DFT results

With HSE06, with r2SCAN's spin-orbit correction, we obtain for In3Te4Br [Cm] a calculated absorber band gap in the cell of 1.21 eV. Calculations on monoclinic Bi2Mg8Te5 [C2] (light: 520, lifetime: 1, gap: HSE06, bands: semilocal) with HSE06, with r2SCAN's spin-orbit correction yield a calculated absorber band gap in the cell of 1.89 eV.